Computed values

HfZrO4 [Pc], Ga on Hf's site next to a vacancy of O, polar orthorhombic phase, Hf and Zr in alternate (001) planes, charge 0, spin 1/2, on the O site with 2 Hf and 1 Zr at a mean 2.11 Å, about C1 symmetry, nucleus: Zr with 6 O at 2.01 to 2.19 Å, 3.98 Å from the atom with the most spin by DD-PBE0 on HSE06 geometries (remark: this charge is never the stable one; the isotropic part is numerically unsure by about 3 MHz; the isotropic part lacks core polarization) => ⁹¹Zr Fermi contact term A_iso -17.1 MHz
additional nickel atom in the amorphous TiSi2O6 matrix, defect charge +2, ensemble average over cells by r²SCAN (remark: a learned potential made the glass) => QTAIM charge of Ni at the start of migration 1.33 e, total magnetic moment in the initial state of migration 2 Bohr magnetons, nearest-neighbor distance of Ni in the initial state of migration 1.92 Å, initial-state strain energy of the glass matrix for migration 2.50 eV
Ta2C [P-3m1], dissolved Pd, rich limits set by the pure elements or spontaneous vacancies, ignoring other compounds by r²SCAN (remark: not checked against measurements) => activation energy for interstitial diffusion at equilibrium under Ta-rich conditions, referenced to the most stable site 6.51 eV, activation energy for interstitial diffusion at equilibrium under C-rich conditions, referenced to the most stable site 7.61 eV
alpha-quartz SiO2 [P3221], S-on-O substitution complexed with a Hf-on-Si substitution, charge state 0 by r²SCAN (remark: such values missed their lab check) => oxygen 1s initial-state core-level shift (CLS) in binding energy with respect to the pristine crystal, for the one atom with the lower value among 2 inequivalent types 3.9 Å from the center of the defect -0.14 eV, O 1s BE(defective) − BE(pristine), initial state only, single atom, higher-valued of 2 kinds of site at 3.9 Å from the defect centre -0.06 eV, initial-state ΔBE(O 1s) vs. defect-free crystal (single atom at r = 4.2 Å from defect center) 0.38 eV, initial-state ΔBE(Si 2p) vs. defect-free crystal (single atom at r = 5.0 Å from defect center) 0.21 eV
amorphous Ga-Zn oxide (Ga:Zn = 1:2), Zn atom (bonded to 4 O at 1.94 to 2.05 Å), defect-free, quenched sample 7 by r²SCAN (remark: such values missed their lab check; a learned potential made the glass) => zinc-67 quadrupolar coupling C_Q -16.5 MHz, η (EFG) 0.23
clean C54-TiSi2(001), surface Ti atom (bonded to 8 Si, and to O of the adsorbate; 0.2 Å above the adsorbate-free surface's top heavy atom) beside intact adsorbed MoOCl4, adsorbed at an areal density of 0.64/nm² by RPBE ΔSCF on r2SCAN+rVV10 geometries (remark: its lab check passed, but had no case like this; the thin slab distorts; the surface is metastable, as it has a lower form; partly dissociated, with a bond stretched by over 18%; at best metastable, as a reacted form is lower) => titanium 2p3/2 core-electron binding energy shift (ΔCEBE) from the same level in the substrate 0.77 eV
boundary diffusion of Hf in hcp Ru along the (10-12)[1-210] symmetric tilt boundary by GGA-PBEsol (remark: the same calculation in r2SCAN missed its lab check) => migration energy of the Hf–vacancy pair on Ru sites along [1-210] 2.56 eV, migration energy of the Hf–vacancy pair on Ru sites along [10-1-1] 3.64 eV
atomic Cl adsorbed on Si-terminated IrSi(011) (axes b < a < c) precovered with 10.2 P per nm², surface cell area 1.57 nm² by rev-vdW-DF2 (remark: the surface itself rearranges; the layer rearranges into a higher form than its reference, and a lower one may exist; an adsorbed state may be short-lived) => adsorbate net charge from Bader charge analysis -0.50 e, work-function difference between the surface with and without the adsorbate 0.16 eV, highest-frequency harmonic mode of the adsorbate 285 cm⁻¹
amorphous In3GaZn2O8 with an amorphous Al2O3 overlayer, Zn atom (bonded to 4 O at 1.90 to 2.12 Å; 4.5 Å from the defect's centre; 3.6 Å into the amorphous In3GaZn2O8 from the interface) at an O vacancy (charge 0; 1.1 Å into the amorphous In3GaZn2O8 from the interface) in a stack by r2SCAN ΔSCF on HSE06 geometries (remark: atoms' shifts narrowly missed their lab check; one small model of the interface; includes a wider rearrangement of the stack; atoms move off their sites) => Zn 2p core-electron binding energy shift (ΔCEBE), zeroed at the interior average of the amorphous In3GaZn2O8 film without the defect 0.14 eV
Ge dangling bond (backed by two O and one Ge) with B in place of the Ge near the interface of GeO2 on Ge(001) (model 2), in the amorphous GeO2, 1.2 Å away from interface 1 by HSE06 (remark: one site in one model) => net spin polarization N↑ − N↓ in charge state +2 0.00 Bohr magnetons, d(B–O), shortest bond of the B atom, q = +2 1.259 Å, partial charge of the boron atom from intrinsic atomic orbitals, charge state +2 0.76 e
an extra Sn atom in amorphous NbN, relaxed from the largest voids, mean over sites by r²SCAN (remark: a learned potential made the glass) => atoms-in-molecules (AIM) charge on Sn at the saddle of the easiest diffusion jump 0.23 e, volume of the Bader basin of Sn at the easiest hop's saddle 20.6 Å³, local moment on the Sn atom at the top of the lowest migration barrier 0 Bohr magnetons, NN distance of Sn (saddle point, lowest-barrier hop) 2.25 Å
sinoite (Si2N2O), Sc-on-Si substitution, charge +1, spin 1, about C1 symmetry, nucleus: Si with 1 O at 1.61 Å and 3 N at 1.71 to 1.75 Å, 1.75 Å from the atom with the most spin by r2SCAN on HSE06 geometries => Voronoi atomic spin population ρ -0.008 electrons
4H-SiC [P63mc], Mg on Si's site next to Mg on Si's site, on the hexagonal site of Si and the quasi-cubic site of Si, net spin 5 μB at charge +1 and 4 μB at charge 0, in a metastable form at charge 0 by DD-r2SCAN + one-dimensional multiphonon theory with HSE06 coupling (remark: the spin is unsure; the carrier changes its orbital on the way; such values missed their lab check badly, and real capture can be far faster) => direct multiphonon hole capture cross-section at 300 K, charge state 0 8.8e-15 cm²
amorphous Ga-Zn-O with Ga:Zn = 2:1, O atom (bonded to 1 Ga and 2 Zn; 2.35 Å from the defect) at an O vacancy holding two H (charge 0; as two H on metals; the missing O was bonded to 2 Ga and 2 Zn; nearest metals Zn at 1.7 Å, Ga at 2.0 Å, Ga at 2.2 Å, Zn at 2.4 Å and Zn at 3.5 Å) by HSE06 on r2SCAN geometries (remark: such values missed their lab check; a learned potential made the glass) => nuclear quadrupole coupling constant C_Q of ¹⁷O 6.00 MHz
GB diffusion of Ti in the Σ5 (210)[001] symmetric tilt GB of fcc Al by GGA-PBEsol (remark: the same calculation in r2SCAN missed its lab check; may depend on the cell's width) => migration energy of the Ti–vacancy pair on Al sites along [001] 1.00 eV, migration energy of the Ti–vacancy pair on Al sites along [1-20] 1.10 eV, Em(Ti_i) along [001], interstitial or interstitialcy 1.08 eV, Em(Ti_i) along [1-20], interstitial or interstitialcy 1.46 eV
Si(SiH3)3-H + H2O2 reaction (aqueous Si-H oxidation, cluster model of Si), single-step oxidation, etchant concentration 1 mol L⁻¹, no added explicit H2O by ωB97M-V/SMD//B3LYP-D4 (remark: this method missed its lab check; a closed shell was kept, though an open one is lower; B3LYP-D4 and ωB97M-V disagree, so the saddle may be misplaced; probably too high, as this functional overestimates saddles with a long O-O bond) => gas-phase electronic energy component of the Gibbs free energy of activation at 25 °C 172.2 kJ mol⁻¹, implicit solvation term in ΔG‡ (25 °C) -10.2 kJ mol⁻¹, zero-point component ΔE_ZPE of the Gibbs activation energy at 25 °C -11.4 kJ mol⁻¹, thermal contribution to the activation enthalpy (excluding zero-point energy) at 25 °C 4.5 kJ mol⁻¹, entropic component of the activation free energy (−TΔS, 25 °C) 30.0 kJ mol⁻¹
antipolar Hf0.5Zr0.5O2, orthorhombic, SG 61 (Pbca), in-plane cell vectors of the polar phase's (101) plane scaled by +2% biaxial strain, own orientation of lowest energy, one special quasi-random Hf16Zr16O64 cell by r2SCAN+rVV10 (remark: not checked against measurements) => short lattice constant of the pseudocubic cell 5.044 Å, intermediate pseudocubic lattice parameter 5.141 Å, long-axis lattice parameter of the pseudocubic cell 5.272 Å
gas-phase proton-transfer reaction IrF6 + CH3CH2OH → Ir(CH3CH2O)F5 + HF by transition-state theory with Eckart tunneling on ωB97M-V//ωB97X-D3(BJ) (remark: this method missed its lab check on rates; strong spin-orbit coupling is left out) => common logarithm of the high-pressure limiting rate coefficient in cm³ molecule⁻¹ s⁻¹ at 100 °C -22.4, common logarithm of the high-pressure limiting rate coefficient in cm³ molecule⁻¹ s⁻¹ at 200 °C -20.4, common logarithm of the high-pressure limiting rate coefficient in cm³ molecule⁻¹ s⁻¹ at 300 °C -19.0, common logarithm of the high-pressure limiting rate coefficient in cm³ molecule⁻¹ s⁻¹ at 400 °C -18.0
the aqueous cleavage of the B-O bond of B(OH)F-OSi(OH)3 (a cluster model of borosilicate glass) by HF with H3PO4, 3 further explicit waters, etchant at 1 mol/L, its parts already together, a second alternative to the lowest path found, associative path by r2SCAN-D4/SMD//B3LYP-D4 (remark: this method missed its lab check) => maximum Gibbs energy rise from the reactants or any minimum to a later transition state at 25 °C 53.7 kJ mol⁻¹
CHOH adsorbed on Mo(110) precovered with 2.7 N(CH3)2 per nm², 1.12 nm² cell by rev-vdW-DF2 (remark: this method missed its lab check on clean surfaces; an adsorbed state may be short-lived) => adsorption energy relative to that on the clean surface (positive = destabilized) -0.02 eV
a-In–Ga–Zn–O with cation ratio In:Ga:Zn = 2:1:3, O atom (bonded to 1 In, 2 Ga and 1 Zn; 3.53 Å from the defect) at an O vacancy (charge 0; the missing O was bonded to 1 In, 1 Ga and 2 Zn; nearest metals Zn at 1.6 Å, Zn at 1.6 Å, In at 2.0 Å, Ga at 2.3 Å and Zn at 3.3 Å) by HSE06 on r2SCAN geometries (remark: such values missed their lab check; a learned potential made the glass; the sign means little, as η is near 1) => nuclear quadrupole coupling constant C_Q of ¹⁷O 2.27 MHz
β-Si3N4 [P63/m], Mg on Si's site next to Si on N's site, charge -2, spin 1/2, on the N site with 3 Si at a mean 1.74 Å, about Cs symmetry, nucleus: Si with 4 N at 1.69 to 1.74 Å, 4.14 Å from the atom with the most spin, mean of 2 alike by DD-PBE0 on HSE06 geometries (remark: the isotropic part lacks core polarization) => ²⁹Si isotropic hyperfine coupling constant -22.6 MHz, ²⁹Si anisotropic hyperfine parameter b (with A∥ = a + 2b) -1.78 MHz
Re_4 on single-layer MoS2, lowest-energy isomer identified, without surface reaction by r2SCAN+rVV10 (remark: this method missed its lab check; the intact adatom is only metastable; rests on an intact structure that is metastable against reacting with the surface) => average adatom–adatom binding energy per atom of the cluster, isolated-adatom reference (positive = attractive) 2.71 eV, detachment energy of one atom to an isolated adatom 4.37 eV
bare (0001)-oriented cobalt surface, ordered monolayer of the carboxylic acid C13H10O2 (R-COOH → RCOO* + ½ H2, R = biphenyl-4-yl), areal density 3.81 nm⁻², 2-molecule supercell by r2SCAN+rVV10 on rev-vdW-DF2 geometries (remark: not checked against measurements; uncertain by about 0.2 μB) => ΔM_spin of the FM slab upon adsorption 0.4 μB per molecule